DFT results

Formula	Symmetry	Method	Interband part of Im ε(ω) at a photon energy of 3 eV	Interband part of Im ε(ω) at a photon energy of 5 eV
Rh2PtZn	Cm	r²SCAN	15	5.4